{"formula": "C12H8AuN5O3", "sg": "C2", "xc": "rVV10", "cell volume per atom [Å^3/atom]": 11.3}
{"formula": "Cs3 F1 O4", "sg": "I4/mmm", "xc": "DFT-r2SCAN", "mass density [g/cc]": 4.123, "⟨d_NN⟩ [Å]": 2.131, "lattice constant a [Å]": 4.328, "c [Å]": 20.71, "Cs-site bond distance averaged over the first neighbor shell [Å]": 3.103}